| Crystal | Case | Theory | Remark | E$_{fixed}$ − E$_{relaxed}$ for the in-plane lattice [meV per cation] |
|---|---|---|---|---|
| unsupported (001) nanosheet comprising 2 cationic layers of m-Hf$_{0.5}$Zr$_{0.5}$O$_{2}$ (P21/c) | Hf and Zr occupying alternate planes, relaxed in-plane cell vectors, as-cleaved areas used, adsorbate-free | r²SCAN+rVV10 | not checked against measurements; the film left that phase as it relaxed, and what it became depends on the search | 500.8 |